Simulation summary

SiOCH, modeled as methylated amorphous SiO2 with 2.8 Si-CH3 and 1.4 OH per nm², reaction BuSH → SBu* + H* (by S-H scission, opening one of the surface's Si-O bonds; BuSH = butanethiol), 1.45 nm² of surface per supercell / r²SCAN+rVV10 (remark: this method missed its lab check on barriers; one patch of a glass that a learned potential made; the slab may have a lower form) / activation barrier (from the adsorbed state) 1.46 eV / transition-state energy (relative to the separated reactants) 0.71 eV
a shorted capacitor of tetragonal (P4mm) PbTiO3 (001) between Pd(001) electrodes, 17 cation planes thick, ending in PbO, fcc Pd strained to fit the film, abrupt single-domain model, planes counted from the interface that the polarization points away from / r²SCAN+rVV10 (remark: not checked against measurements) / density of states at the Fermi level in cation plane 1 0.28 per eV per cation / density of states at the Fermi level in cation plane 2 0.055 per eV per cation / density of states at the Fermi level in cation plane 3 0.018 per eV per cation / density of states at the Fermi level in cation plane 4 0.0031 per eV per cation / density of states at the Fermi level in cation plane 5 0.00091 per eV per cation / density of states at the Fermi level in cation plane 6 0.00015 per eV per cation
InGaZnO4 (amorphous, quench rate = 3 K/ps), O atom (bonded to 1 In, 1 Ga and 1 Zn; 3.55 Å from the defect) at interstitial H (charge -1; as H on metal; nearest metals Zn at 1.6 Å, Zn at 1.8 Å, Ga at 3.0 Å, Zn at 3.4 Å and Zn at 3.4 Å) / DFT-r2SCAN (remark: such values missed their lab check; a learned potential made the glass; usually not the lowest form at this charge; includes a lasting rearrangement of the glass) / quadrupole coupling C_Q of ¹⁷O 4.99 MHz / field-gradient asymmetry η 0.25
(001)-oriented CuCl2 surface, top Cu atom (originally bonded to 4 Cl) carrying 1 C2H5 (the surface has 1 Cl fewer), periodic surface cell, 1.67 nm² in area / r²SCAN+rVV10 (remark: a lower magnetic state may exist; a state may be metastable; an electron also moves, which the equation doesn't show; its electronic state is in doubt) / Bader charge of the Cu atom 0.88 e / total Bader charge of the ligands 0.14 e / outward displacement of the Cu atom 0.28 Å / length of the Cu atom's shortest bond to the surface 2.19 Å / number of the Cu atom's remaining bonds to the surface 3
cyclo[CH(SiCl3)CHCHCHCH] in the adsorbed state on the (210) facet of TiSi terminated by silicon (Miller indices for b < c < a) / RPBE//rev-vdW-DF2 (remark: the same calculation in rev-vdW-DF2 missed its lab check) / adsorption energy (negative if bound) 0.33 eV / formation energy (against HCl(g), SiH4(g), CH4(g) and H2(g)) 4.84 eV
gas-phase dissociative electron attachment e⁻ + HMe-amd → CH3NHCNCH3 + CH3⁻, parent molecule: N,N'-dimethylacetamidine / B2GP-PLYP-D3(BJ)//ωB97X-D3(BJ) (remark: not checked against measurements) / thermochemical threshold energy at 0 K 3.72 eV
clean (0001) surface of ruthenium, reaction HfCp(NMe2)3 → Hf(C5H5)(NMe2)2* + NMe2* (HfCp(NMe2)3 = (cyclopentadienyl)tris(dimethylamido)hafnium) at a full inhibitor layer of 1,3-dimethylimidazol-2-ylidene (bound by IMe → C5H7N2* + ½ H2; 3.8 per nm²), 1.57 nm² of surface per supercell / optB88-vdW//r²SCAN+rVV10 (remark: not checked against measurements; a surface atom is drawn up, over an unknown barrier; from a constrained structure, not a true saddle) / transition-state energy (relative to the separated reactants) 4.59 eV / activation barrier (from the adsorbed state) 5.45 eV / shift of the transition-state energy by the inhibitor (inhibited less uninhibited surface, each at its best site) 6.30 eV
GaN(10-10), with one F on each top Ga and one H on each top N, band of the Ga-F stretch of F bonded to Ga (6 modes per cell), 1.0 nm² cell / r²SCAN+rVV10 / harmonic wavenumber of the band's lowest mode 631 cm-1 / harmonic wavenumber of the band's highest mode 663 cm-1
an adlayer of atomic H on Sc/Si-terminated ScSi(010) (axes c < a < b), 1.16 nm² cell / rev-vdW-DF2 (remark: not checked against measurements; the surface itself rearranges; the program warned about an electronic state) / mean formation energy per adsorbate (23.2 per nm², against H2(g)) 0.09 eV
breakup of the free negative ion TiF3(OH)⁻ into TiF2(OH)⁻ and F fragments / ωB97M-V//ωB97X-D3(BJ) (remark: not checked against measurements) / dissociation energy at 0 K 6.26 eV
F-doped anatase TiO2 with 4 F substituting for O and 1 titanium vacancy per 16 formula units, lowest-energy config. found, stress σ = 0, s.g. C2, ideal anatase axes a ≤ b / DFT-PBEsol (remark: the same calculation in PBEsol on the r2SCAN+rVV10 structure missed its lab check) / optical permittivity along a 6.10 / optical permittivity along b 6.10 / optical permittivity along c 5.72
a-InGaZnO (In:Ga:Zn = 1:1:2), Zn atom (neighbours O at 1.92, 1.94, 2.00 and 2.05 Å; nearest metal Zn at 2.90 Å), defect-free quenched configuration #6 / HSE06 ΔSCF on r²SCAN geometries (remark: not checked against measurements; a learned potential made the glass) / core-level Zn 2p binding-energy shift (relative to its element's mean in the defect-free film) 0.11 eV
RhAl (rhodium aluminide) in #221, chromium on an aluminum site at an antiphase domain boundary lying on (110), shift vector 1/2[1-11], laterally offset from the ideal fault structure / DFT-r2SCAN (remark: not checked against measurements) / segregation energy (on the site nearest the fault plane, negative if bound) 0.097 eV
adlayer of chd on Rh(111), 1.01 nm² cell, chd: 1,3-cyclohexadiene / RPBE//rev-vdW-DF2 (remark: not checked against measurements; at best metastable in rev-vdW-DF2; a forced packing, past saturation) / mean adsorption energy per adsorbate (negative if bound) (5.0 per nm²) 1.78 eV
gaseous FeH(CO)3⁺, triplet, cation of: tricarbonylhydridoiron / ωB97X-D3(BJ) / Fe-H distance 1.521 Å / shortest Fe-C distance (center to ligand) 1.893 Å / longest Fe-C distance (center to ligand) 2.057 Å / smallest C-Fe-C angle 98 degrees / largest C-Fe-C angle 162 degrees / smallest C-Fe-H angle 79 degrees
gas-phase dissociation MoCp2 → MoCp + Cp / r²SCAN-D4//ωB97X-D3(BJ) (remark: not checked against measurements) / bond dissociation energy at 0 K 5.13 eV